DFT results

Zn5Se3Cl4 (space group C2/m, No. 12) was studied in a calculation of effective masses (r2SCAN on HSE06's structure, without spin-orbit coupling) (remark: or more), where its maximum eigenvalue of the hole effective-mass tensor equals 50 m_e.